| crystal | symmetry | system | functional | remark | E_f [eV] |
|---|---|---|---|---|---|
| ordered Zr0.5Ti0.5SeTe | - | neutral titanium-on-tellurium antisite in a sheet, 36-atom supercell, referenced to the pure elements | HSE | doubtful: it includes the strain energy of another functional's geometry | 2.4 |
| Al3As2Sb | P1 | neutral arsenic vacancy (site 1 of 4), 24-atom supercell, referenced to the pure elements | HSE | doubtful: it includes the strain energy of another functional's geometry | 4.2 |
| RuNiAl12 | Amm2 | neutral hydrogen interstitial, 28-atom supercell, referenced to the pure elements | GGA-PBEsol | - | 0.6 |
| YTiNO2 | I212121 | neutral nitrogen vacancy, 40-atom supercell, referenced to the pure elements | GGA-PBEsol | - | 3.0 |
| ordered HfS1.5Se0.5 | Pm | neutral interstitial selenium, 24-atom supercell, referenced to the pure elements | PET-MAD-S 1.6+D3(BJ) (machine-learned potential) | - | 1.8 |
| TiMo3 | Cmmm | neutral titanium-on-molybdenum antisite (next to 6 Mo and 2 Ti), in the molybdenum-rich limit, using a cell of 36 atoms | r²SCAN | - | 0.1 |
| La2RuPt3As4 | P-4m2 | neutral arsenic vacancy (site 2 of 3), 30-atom supercell, referenced to the pure elements | PET-OMat-S (machine-learned potential) | - | 0.5 |
| Zr2Cu2Ga3 | P21/m | neutral gallium vacancy (3-fold site), 28-atom supercell, referenced to the pure elements | optB88-vdW | doubtful: it includes the strain energy of another functional's geometry | 1.6 |
| Sc4Pd2AgIn | R-3m | neutral hydrogen interstitial, 32-atom supercell, referenced to the pure elements | MACE-MPA-0 (machine-learned potential) | - | -0.3 |
| Mg2TaPd9 | P4/mmm | neutral N interstitial, 24-atom cell, from the pure elements | HSE | doubtful: it includes the strain energy of another functional's geometry | 1.4 |
| NaSrCuF6 | P312 | neutral interstitial strontium, 27-atom supercell, referenced to the pure elements | GGA-PBEsol | - | -7.8 |
| CaRhAsF | P4/nmm | neutral arsenic vacancy, 32-atom supercell, referenced to the pure elements | r²SCAN | - | 1.8 |